First-principles data

Ir8V, slab cut parallel to the (110) plane, approximately 11 Å thick, {100} in cubic notation by r2SCAN => electron work function 5.32 eV
Au2Ca2Ba (space group Cmc21, No. 36), (110) surface plane, 8.3 Å thick by PBEsol => electron work function 2.60 eV